Computed values

* (111)-oriented cubic HfNb₂Mo surface [F4̄3m]: DFT-r2SCAN surface energy γ 2.42 J m⁻²
* CdZn2Se3 [Cc]: derived from HSE06, and from the study of doping limits (r2SCAN, against HSE06's band edges) energy difference between the n-type and p-type doping limits 2.79 eV
* Ni7Ir3 [C2/m], (11-2) surface: RPBE ΔE_H (RPBE) -0.47 eV, OH adsorption energy using the revised PBE functional of Hammer, Hansen and Nørskov 0.26 eV, RPBE adsorption energy of H relative to that of OH -0.73 eV
* tetragonal LaIr₂Al₂ [P4/nmm]: DFT-r2SCAN magnetic moment per atom 0.00 μ_B/atom
* rhombohedral Ta₆Zn₇ [R3̄m]: DFT-r2SCAN ρ 12.92 g/cc, energy relative to competing phases -11 meV/atom, atomization energy per atom 4.62 eV per atom, DOS at E_F 0.33 per eV per atom
* Ca2Pt4Zn3 [Cmce], (131) surface: DFT-r2SCAN surface energy γ 1.32 J m⁻²
* (112̄0)-oriented rhombohedral Nb₈Rh surface [R3̄]: DFT-r2SCAN surface energy γ 2.57 J m⁻²
* (010)-oriented monoclinic CdZn₂Te₃ surface [Cc]: DFT-r2SCAN valence band maximum below the vacuum level 5.42 eV
* cubic ordered Cd₀.₇₅Zn₀.₂₅S [P4̄3m]: r2SCAN+rVV10 hydrogenic donor binding energy 30.5 meV, donor Bohr radius 26.5 Å, total (electronic + ionic) dielectric constant ε_0 for screening of a point charge 8.9
* (102̄)-oriented monoclinic ZrTe₂S surface [P2₁/m]: rev-vdW-DF2 surface energy γ 0.26 J m⁻²
* monoclinic In₄Se₃S₂ [P2₁/m]: DFT-HSE06 calculated minimum direct band gap 1.25 eV
* rhombohedral LuScN₂ [R3̄m]: DFT-r2SCAN ρ 8.31 g/cc, energy relative to competing phases 25 meV/atom, atomization energy per atom 6.56 eV per atom
* (101̄0)-oriented hexagonal Sc₄AsTe₃ surface [P6₃/mmc]: DFT-r2SCAN molecular NH₃ adsorption energy (DFT, r2SCAN) -1.16 eV
* (0001)-oriented rhombohedral Al₄C₃ surface [R3̄m]: DFT-r2SCAN (remark: on (0001), next to Al and C) energy barrier for dissociating gaseous H₂ on the surface (r²SCAN) 0.794 eV, r2SCAN energy of H₂ fragments coadsorbed on neighboring sites 0.30 eV, r2SCAN TS energy for H₂ dissociation relative to the gas-phase molecule and clean surface 0.79 eV
* Y24Al7IrO48 [P1]: DFT-r2SCAN bulk modulus B 149 GPa
* (201̄)-oriented monoclinic Zr₅S₂ surface [C2/c]: the study of adsorption in HSE06 (starting from r2SCAN's structures) ΔE_H* (HSE06) -1.19 eV